DFT results

Q: What does DFT (r2SCAN) give for ordered ScIn0.5Ga0.5O3 (space group R3, No. 146) (R3-type order, 67% pairs of dissimilar atoms)?
A: The mean electron mass is 0.44 m_e.

Task: estimate the N12 result for GaAl2B2As5 (space group R3m).
Answer: mean electron mass 0.11 m_e

Q: What does DFT (LDA) give for GeSi4C5 (space group P3m1)?
A: The mean electron mass is 0.36 m_e.

Task: estimate the DFT (r2SCAN) result for pyrite-type SiN2 (+2.4% strain along [001], no Poisson relaxation).
Answer: mean electron mass 0.62 m_e

Q: What does DFT-PBEsol give for BeMg2S2Te (space group Cmc21, No. 36)?
A: The mean electron mass is 0.23 m_e.

Task: estimate the TASK result for C12H6N2O2S2 (space group P21/c, No. 14) (remark: doubtful).
Answer: mean electron mass 3.24 m_e

Q: What does DFT-PBEsol give for Ca4N2HCl (space group R-3m)?
A: The mean electron mass is 0.77 m_e.

Q: What does TASK give for elemental nitrogen (space group Immm, No. 71) (under an applied pressure of 1.5 GPa)?
A: The mean electron mass is 1.89 m_e.

Task: estimate the SCAN+rVV10 result for Ge3Si3N8 (space group R3).
Answer: mean electron mass 0.35 m_e

Task: estimate the hybrid DFT (HSE06) result for Ag2MgSiTe3S (space group P1, No. 1).
Answer: mean electron mass 0.18 m_e

Task: estimate the DFT (r2SCAN) result for ZnCd5STe5 (space group P3m1, No. 156).
Answer: mean electron mass 0.12 m_e

Task: estimate the HSE06+D3(BJ) result for CI3F (space group Pnma, No. 62) (under an applied pressure of 4.5 GPa) (remark: doubtful).
Answer: mean electron mass 0.99 m_e